Computed values

| Compound | Symmetry | Case | Method | Remark | Result |
|---|---|---|---|---|---|
| otherwise bare Si(001)-(2×1) | - | reaction Cl* + H* → HCl(g) (recombinative desorption) at facing atoms of two dimer rows (Ge-Cl and Ge-H), 2.36 nm² slab cell | r2SCAN+rVV10 | a state with two lone dangling bonds may have a lower, spin-polarized form | zero-point correction to the reaction energy (to the separated products) -0.07 eV |
| antipolar orthorhombic (Pbca) HfO2 with Al on 12.5% of the cation sites, Ge on 6.25% of the cation sites and compensating vacancies on 3.12% of the O sites | - | stress-free, one quasi-random Hf26Al4Ge2O62 cell | GGA-PBEsol | not checked against measurements; the polar phase is strongly distorted | energy relative to the polar Pca21 phase 3.1 meV per formula unit |
| Rh in place of one Ti atom 4.7 Å below the Si-terminated C54-TiSi2(111) surface | - | axes a < b < c | r2SCAN+rVV10 on rescaled rev-vdW-DF2 geometries | the same calculation in rev-vdW-DF2 missed its lab check on pure metals; the clean surface is partly reconstructed | substitution energy (Rh taken from solid Rh, Ti returned to solid Ti) 0.87 eV |
| scission by HF(aq) with H3PO4(aq) of the Si–N bond in the Si(NHSiH3)2F-NHSiH3 cluster model of SiN_x | - | with 3 extra water molecules treated explicitly, 1 mol L⁻¹ preassembled etchant, via an associative pathway | ωB97M-V/C-PCM//B3LYP-D4 | this method missed its lab check | Gibbs energy of the third intermediate relative to the separated reactants (adduct, 25 °C) -14.0 kJ/mol; Gibbs energy of the fourth transition state relative to the separated reactants (2 H transfers, 25 °C) 2.9 kJ/mol; Gibbs energy of the fourth intermediate relative to the separated reactants (adduct, 25 °C) -40.0 kJ/mol; Gibbs energy of the fifth transition state relative to the separated reactants (Si-N breaks, 25 °C) -3.8 kJ/mol; Gibbs energy of the product complex relative to the separated reactants (25 °C) -41.7 kJ/mol |
| formation of [Fe(C4H4O5)(H2O)4]⁺ from [Fe(H2O)6]³⁺ and C4H4O5²⁻ in aqueous solution with release of 2 H2O | - | ligand, in any protonation state: L-malate | r2SCAN-D4/SMD//B3LYP-D4 with no outer waters | the same calculation in ωB97M-V/SMD missed its lab check; the method's mean absolute error on like measurements is 8.8 log units | log10 of the binding constant at 25 °C 31.2 |
| α-cristobalite SiO2(101) with 4.9 NH2/nm² | - | reaction N-H* + AlCl3 → N-AlCl2* + HCl (first ligand exchange), 1.63 nm² slab cell | ωB97M-V//r2SCAN+rVV10 with a CCSD(T) cluster correction | not checked against measurements; the surface is metastable, as it has a lower form | adsorption energy before reaction (negative if bound) -2.30 eV; reaction energy (from the separated reactants to the separated products) -0.93 eV; reaction energy (from the separated reactants to the adsorbed products, before desorption) -1.31 eV; desorption energy of the gaseous product 0.37 eV |
| gas-phase dissociative ionization e⁻ + ZrCl2(NMe2) → ZrCl(NMe2) + Cl⁺ + 2 e⁻ | - | - | CCSD(T)//ωB97X-D3(BJ) | not checked against measurements; a ground state's spin is unsure | thermochemical threshold energy at 0 K 18.39 eV |
| hexagonal tungsten carbide | No. 187 | freestanding nanowire (growth direction [0001], diameter 0.61 nm), W4C4 per period, 8 atoms in total | r²SCAN | not checked against measurements; partly reconstructed from the ideal cut; magnetic here, unlike the bulk, perhaps spuriously | excess energy over the bulk crystal (0 K) 1.454 eV/atom; excess energy per nominal surface area (0 K) 3.41 J/m² |
| adsorbate-free Cu(111) surface | - | ordered monolayer of the alkyne C12H5F17 (R-C≡CH → RCC* + ½ H2, R = 1H,1H,2H,2H-perfluorodecyl), Γ = 3.64 molecules nm⁻², 2/cell | r2SCAN+rVV10 on rev-vdW-DF2 geometries | this kind of calculation missed its lab check; such changes were mostly too negative | change in work function on coating -0.16 eV |
| gaseous AcOMe | - | name: methyl acetate | B2GP-PLYP-D3(BJ)//ωB97X-D3(BJ) | not checked against measurements; the ion is at best metastable | adiabatic electron affinity (the anion is in loosely held pieces) -0.28 eV; anion vertical detachment energy (the anion is in loosely held pieces) 3.86 eV |
| F_i defect in amorphous In-Ga oxide, cation ratio In:Ga = 3:1 | - | fluoride site at q = -1, F–In bond lengths 2.12 and 2.21 Å, Fermi level at the CBM, referenced to ½F2 | DD-PBE0 | a learned potential made the glass; not checked against measurements; one site in one model | formation energy (charge -1) -3.09 eV |
| an isolated pair of neutral Cl and Bi atoms | - | lowest electronic state found, head-on collision, by centre-of-mass energy | scalar-relativistic ωB97M-V | not checked against measurements; lacks spin-orbit coupling, which matters here | distance of closest approach (at 1 eV) 1.898 Å; distance of closest approach (at 3 eV) 1.823 Å; distance of closest approach (at 10 eV) 1.660 Å; distance of closest approach (at 30 eV) 1.439 Å; distance of closest approach (at 100 eV) 1.144 Å |
| tetragonal (P42/nmc) ZrO2 with Zn on 3.12% of the cation sites and compensating vacancies on 1.56% of the O sites | - | clamped to the polar phase's (111) plane at 0% biaxial strain, in its own lowest orientation, one quasi-random Zr31ZnO63 cell | r2SCAN+rVV10 | this method missed its lab check | mean static permittivity (at fixed strain) 46.7; static permittivity normal to the film (at fixed strain, with its fourfold axis at about 55° to the film's normal) 45.8; lowest principal static permittivity (at fixed strain) 19.0; middle principal static permittivity (at fixed strain) 60.3; highest principal static permittivity (at fixed strain) 60.8 |
| amorphous InGaZnO4 | - | Zn atom (bonded to 4 O; 3.84 Å from the defect) at interstitial H (charge +1; as a hydroxyl; nearest metals Ga at 2.4 Å, Zn at 2.6 Å, Ga at 2.6 Å, Ga at 3.1 Å and Zn at 3.1 Å) | r²SCAN | not checked against measurements; a learned potential made the glass; without the cell's charged background, about 0.2 eV higher per unit of positive charge; with the core hole its sign may differ | initial-state Zn 1s binding-energy shift (relative to its element's mean in the defect-free film) -0.59 eV; initial-state Zn 1s binding-energy shift (relative to the same atom without the defect) -0.07 eV |
| OH⁻ attack on a SiHF2-GeH3 cluster representing SiGe with Si–Ge bond rupture in aqueous medium | - | 3 added explicit waters, c(etchant) = 1 mol/L, along the associative path | PBE0-D3(BJ)/SMD//B3LYP-D4 | this method missed its lab check; no saddle was found, so a constrained structure stands in for it | Gibbs energy of the first transition state relative to the separated reactants (Si-O forms and H transfer, 25 °C) 41.9 kJ/mol |
| neutral B atom interacting with a neutral Cs atom in vacuum | - | lowest state found, E(AB) − E(A) − E(B) | scalar-relativistic LDA | not checked against measurements | interaction energy (0.2 Å apart) 5248.2 eV; interaction energy (0.25 Å apart) 3265.0 eV; interaction energy (0.3 Å apart) 2153.3 eV; interaction energy (0.35 Å apart) 1500.9 eV; interaction energy (0.4 Å apart) 1090.7 eV; interaction energy (0.5 Å apart) 612.9 eV |
| the gas-phase reaction SiMe2(OMe)2 + H2O → SiMe(OH)(OMe)2 + CH4 | - | - | transition-state theory on ωB97M(2)//PBE0-D3(BJ) | not checked against measurements; the barrier from the reactants' complex may be much higher | log10 of the rate per molecule in s⁻¹ under 100 Pa of the co-reactant (200 °C) -18.5; log10 of the rate per molecule in s⁻¹ under 100 Pa of the co-reactant (300 °C) -15.0; log10 of the rate per molecule in s⁻¹ under 100 Pa of the co-reactant (400 °C) -12.5 |
| beta-silicon nitride | - | point defect O_{i}, total magnetic moment 1 μB for q = -1 and 0 μB for q = -2 | HSE | one charge is never the lowest (negative U); the carrier changes its orbital on the way; one vibration describes it poorly; such barriers missed their lab check, and real ones can be far lower | classical capture barrier from the configuration-coordinate curves (electron capture at charge -1) 0.80 eV; Marcus capture barrier (electron capture at charge -1) 0.41 eV; Marcus capture barrier (hole capture at charge -2) 0.07 eV |
| In2O3(111) (bixbyite, clean surface) | - | surface In atom (bonded to 5 O, and to Cl of the adsorbate; 1.2 Å below the adsorbate-free surface's top heavy atom) beside the adsorbed product of the step MoO2Cl2 → MoO2Cl* + Cl*, surface coverage 0.56 nm⁻² | HSE06 ΔSCF on r2SCAN+rVV10 geometries | its lab check passed, but had no case like this; the product may have lower forms | core-level In 3d5/2 binding-energy shift (relative to the substrate's own line) 0.36 eV |
| heavily lead-doped SiGe (F-43m, 1.5×10²¹ dopant atoms/cm³ on 6.25% of the germanium sites) | - | ordered alloy, periodic array of neutral dopants, at the undoped r2SCAN lattice, no spin-orbit coupling | HSE06 on r2SCAN geometries | not checked against measurements | shift of the valence band edge on doping (aligned at the host's cores) 0.089 eV; spectral weight kept by the valence band edge 95 %; share of the valence band edge on Pb 6.4 %; shift of the conduction band edge on doping (aligned at the host's cores) -0.006 eV; spectral weight kept by the conduction band edge 97 %; share of the conduction band edge on Pb 4.9 % |
| MoO2Br adsorbed on Mo/N-terminated β-Mo2N(001) | - | - | detailed balance with unit sticking on rev-vdW-DF2 | this method missed its lab check on binding energies | log10 of the desorption rate constant in s⁻¹ (200 °C) -38.2; log10 of the desorption rate constant in s⁻¹ (300 °C) -28.2; log10 of the desorption rate constant in s⁻¹ (400 °C) -21.3 |
| gas-phase dissociative ionization e⁻ + ZnHPh → ZnPh + H⁺ + 2 e⁻ | - | - | r2SCAN-D4//ωB97X-D3(BJ) | not checked against measurements | thermochemical threshold energy at 0 K 16.89 eV |
| 4H-silicon carbide | No. 186 | point defect Ga_{Si}, 4H polytype, charge 0, spin 1/2, on the hexagonal site of Si, about C1 symmetry, nucleus: C with 3 Si at 1.85 to 1.87 Å and 1 Ga at 2.06 Å, with the most spin | HSE | - | isotropic ¹³C hyperfine coupling a 18.0 MHz; axial ¹³C hyperfine coupling b (A∥ = a + 2b) 21.5 MHz; net spin on the atom (in its Voronoi cell) 0.214 electrons; net s spin on the atom (in its PAW sphere) 0.006 electrons; net p spin on the atom (in its PAW sphere) 0.121 electrons |
| AlHCl2 surface species on an Al3Ti(110) slab with aluminum termination | - | - | optB88-vdW//rev-vdW-DF2 | the same calculation in rev-vdW-DF2 missed its lab check | adsorption energy (negative if bound) -1.90 eV; formation energy (against Al(s), HCl(g) and H2(g)) -3.81 eV |